Computed values

[transition-state theory on optB88-vdW//r²SCAN+rVV10] amorphous Al2O3 with 7.2 OH per 100 Å² of surface, reaction [C3H7O]* + MoO2Cl2 → Cl* + [C3H7O]MoO2Cl at a full inhibitor layer of isopropanol (bound by iPrOH + OH* → C3H7O* + H2O; 3.6 per nm²), less one molecule per cell,, supercell area 1.11 nm², p_gas = 10 Pa (remark: not checked against measurements; an unconfirmed saddle; one patch of a glass that a learned potential made; the slab has a lower form; with estimated vibrations): Arrhenius activation energy of the reaction from the adsorbed state (400 °C) = 0.89 eV, log10 of the rate constant of the reaction from the adsorbed state in s⁻¹ (400 °C) = 6.6, log10 of the reverse rate constant in s⁻¹ (400 °C) = 9.9, log10 of the reaction probability per collision (400 °C) = -2.1
[transition-state theory on HSE06-D3(BJ)//r²SCAN+rVV10] amorphous HfO2 with 6.7 OH per 100 Å² of surface, reaction Ru(tmm)(CO)3 → Ru(tmm)(CO)2* + CO (Ru(tmm)(CO)3 = tricarbonyl(trimethylenemethane)ruthenium) at a full inhibitor layer of aniline (bound by aniline + OH* → C6H6N* + H2O; 4.2 per nm²), supercell area 1.19 nm², p_gas = 10 Pa (remark: not checked against measurements; a surface atom is drawn up, over an unknown barrier; from a constrained structure, not a true saddle; one patch of a glass that a learned potential made; with estimated vibrations): Arrhenius activation energy of the reaction from the adsorbed state (250 °C) = 3.72 eV, log10 of the rate constant of the reaction from the adsorbed state in s⁻¹ (250 °C) = -22.6, log10 of the reaction probability per collision (250 °C) = -36.1
[transition-state theory on ωB97M-V//r²SCAN+rVV10] methylated a-SiO2 slab modeling SiOCH, bearing 2.8 Si-CH3 groups and 1.4 OH groups per nm², reaction O-H* + SiMe3(NHSiMe3) → O-SiMe3* + SiMe3(NH2) (SiMe3(NHSiMe3) = hexamethyldisilazane), supercell area 1.45 nm², p_gas = 10 Pa (remark: r2SCAN+rVV10 missed its lab check on sticking probabilities; one patch of a glass that a learned potential made; the slab may have a lower form): Arrhenius activation energy of the reaction from the adsorbed state (250 °C) = 0.81 eV, log10 of the rate constant of the reaction from the adsorbed state in s⁻¹ (250 °C) = 3.7, log10 of the reverse rate constant in s⁻¹ (250 °C) = -0.4, log10 of the reaction probability per collision (250 °C) = -6.4
[transition-state theory on rev-vdW-DF2//r²SCAN+rVV10] W(110) (clean surface), reaction Si(nBu)(OH)3 → Si(nBu)(OH)2* + OH* (Si(nBu)(OH)3 = butyltrihydroxysilane), supercell area 1.13 nm², p_gas = 10 Pa (remark: this method missed its lab check on sticking probabilities; the adsorbed molecule has a nearly broken bond): Arrhenius activation energy of the reaction from the adsorbed state (250 °C) = 0.16 eV, log10 of the rate constant of the reaction from the adsorbed state in s⁻¹ (250 °C) = 11.9, log10 of the forward rate per site in s⁻¹, ignoring the reverse reaction (250 °C) = 4.3